{"formula": "inward diffusion of P at the Si-terminated tetragonal WSi2(112) surface", "case": "1.2 P atoms/nm², from its most stable site up to 2.15 Å deep to that 2.15 to 4.3 Å deep", "xc": "RPBE on rescaled rev-vdW-DF2 geometries", "remark": "not checked against measurements; a host atom moved far off its site; metastable, as a structure with a displaced host atom lies over 1 eV lower; the saddle leads to a state with a displaced host atom; not the effective barrier, as the route passes a lower minimum that would trap the atom", "E_TS − E_IS without zero-point energy [eV]": 1.93}
{"formula": "inward hopping of O at the Si termination of tetragonal MoSi2(112)", "case": "8 O adatoms per cell (9.7 per nm²), the least tightly bound one going from its lowest-energy absorbed state up to 2.15 Å deep to the lowest-energy one 2.15–4.3 Å deep, the rest staying on the surface", "xc": "BEEF-vdW on rescaled rev-vdW-DF2 geometries", "remark": "not checked against measurements; the layer reconstructs the surface, and other reconstructions may be lower; a whole plane shifted sideways, so it may depend on the slab's size; metastable, as a structure with a displaced host atom lies over 1 eV lower; not the effective barrier, as the route passes a lower minimum that would trap the atom", "E_TS − E_IS without zero-point energy [eV]": 3.31}
{"formula": "Cl diffusion away from the bulk at the Si-terminated NbSi2(10-12) surface", "case": "1.0 Cl atoms/nm², from the lowest-energy site at a depth of 2.15–4.3 Å to the lowest-energy site within 2.15 Å below the surface", "xc": "r2SCAN+rVV10 on rescaled rev-vdW-DF2 geometries", "remark": "not checked against measurements; metastable, as a structure with a displaced host atom lies over 1 eV lower; the saddle leads to a state with a displaced host atom; not the effective barrier, as the route passes a lower minimum that would trap the atom", "E_TS − E_IS without zero-point energy [eV]": 0.42}
{"formula": "F out-diffusion at the Rh(100) surface", "case": "F coverage 10.4 atoms/nm² (6 per cell), most weakly bound atom moving from its most stable subsurface site (depth ≤ 2.15 Å) to its most stable surface site, the rest staying adsorbed", "xc": "rev-vdW-DF2", "remark": "not checked against measurements; metastable, as a structure with another adatom moved lies lower; the saddle leads to a state with another adatom moved; not the effective barrier, as the route passes a lower minimum that would trap the atom", "E_TS − E_IS without zero-point energy [eV]": 0.05}